[r2SCAN] Ta2FeB2 (Immm): mean Bader basin volume (Ta) = 12.6 Å³, mean Bader basin volume (Fe) = 11.1 Å³, mean Bader basin volume (B) = 9.8 Å³
[r²SCAN+U] InMoO4 (C2/c): mean Bader basin volume (In) = 11.3 Å³, mean Bader basin volume (Mo) = 9.9 Å³, mean Bader basin volume (O) = 12.0 Å³
[r2SCAN] GaPd₆V (P4/mmm): mean Bader basin volume (V) = 10.0 Å³, mean Bader basin volume (Pd) = 15.8 Å³, mean Bader basin volume (Ga) = 12.1 Å³
[r²SCAN+rVV10] Sc₅Te₄ (I4/m): mean Bader basin volume (Sc) = 14.5 Å³, mean Bader basin volume (Te) = 42.0 Å³
[r²SCAN+rVV10] C₉H₉NO₃ (P-1): mean Bader basin volume (C) = 10.1 Å³, mean Bader basin volume (H) = 6.1 Å³, mean Bader basin volume (O) = 15.7 Å³, mean Bader basin volume (N) = 7.3 Å³
[r2SCAN] BaMg3Ni (Pm-3m): mean Bader basin volume (Ba) = 32.2 Å³, mean Bader basin volume (Mg) = 13.3 Å³, mean Bader basin volume (Ni) = 57.4 Å³
[r2SCAN] As₂CaSi (C2/c): mean Bader basin volume (Ca) = 14.9 Å³, mean Bader basin volume (Si) = 13.1 Å³, mean Bader basin volume (As) = 33.5 Å³
[r2SCAN] Li₃MnSe₆U₂ (C2/m): mean Bader basin volume (Li) = 4.1 Å³, mean Bader basin volume (Mn) = 13.2 Å³, mean Bader basin volume (U) = 21.1 Å³, mean Bader basin volume (Se) = 34.6 Å³
[r²SCAN+U+rVV10] Cl₅MnRbSr (C2/c): mean Bader basin volume (Rb) = 29.5 Å³, mean Bader basin volume (Sr) = 18.8 Å³, mean Bader basin volume (Mn) = 14.4 Å³, mean Bader basin volume (Cl) = 37.7 Å³
[r²SCAN+U] CrMnO₆W (P-1): mean Bader basin volume (Mn) = 8.3 Å³, mean Bader basin volume (Cr) = 7.5 Å³, mean Bader basin volume (W) = 8.4 Å³, mean Bader basin volume (O) = 11.8 Å³
[r²SCAN+U] copper(II) selenate (P-1): mean Bader basin volume (Cu) = 12.2 Å³, mean Bader basin volume (Se) = 8.0 Å³, mean Bader basin volume (O) = 15.3 Å³
[r2SCAN] BaPd₁₀Y (Pmmm): mean Bader basin volume (Ba) = 23.5 Å³, mean Bader basin volume (Y) = 15.7 Å³, mean Bader basin volume (Pd) = 18.3 Å³
[r2SCAN] AgPd₆Ti (P4/mmm): mean Bader basin volume (Ti) = 9.4 Å³, mean Bader basin volume (Pd) = 16.1 Å³, mean Bader basin volume (Ag) = 15.3 Å³
[r2SCAN] B₆CrMn₂ (Immm): mean Bader basin volume (Cr) = 8.2 Å³, mean Bader basin volume (Mn) = 8.0 Å³, mean Bader basin volume (B) = 7.0 Å³
[r2SCAN] Rb2Zn(H2P2O7)2·2H2O (P-1): mean Bader basin volume (Rb) = 27.0 Å³, mean Bader basin volume (Zn) = 8.7 Å³, mean Bader basin volume (H) = 1.5 Å³, mean Bader basin volume (P) = 2.9 Å³, mean Bader basin volume (O) = 17.2 Å³
[r2SCAN] Au8Zn2Ge (Cm): mean Bader basin volume (Au) = 19.1 Å³, mean Bader basin volume (Zn) = 11.6 Å³, mean Bader basin volume (Ge) = 15.2 Å³